DFT results

When Ga2Te3 (zinc-blende, F-43m) is measured, the Debye temperature is 245 K (polycrystal, from elastic constants, sound velocities).
Task: estimate the vdW-DF-C09 result for Ga2Te3 (space group Imm2).
Answer: shear modulus (Hill average) 19.81 GPa, Young's modulus (Hill average) 50.74 GPa, Poisson's ratio (Hill average) 0.280, longitudinal speed of sound in a polycrystal 3.400 km/s, transverse speed of sound in a polycrystal 1.879 km/s and elastic Debye temperature 198.6 K

Task: estimate the TASK result for Ni2CuPtFe (space group Pm) (Pm chemical order, 47% hetero-pairs).
Answer: density of states within about 0.4 eV of the Fermi level 0.874 states/eV per atom, spin polarisation near the Fermi level -66.70 % and largest spin moment on one atom 3.136 μB

Q: What does AM05 give for Zn3CoMg2 (space group R-3m) (applied [11-20]–[1-100] shear of +3.6%)?
A: The theoretical band gap is 0.0 eV.

Task: estimate the HSE06 result for Sn2FeLiO6 (space group R3) (parallel (FM) spin order).
Answer: net magnetic moment 0.5 μB/atom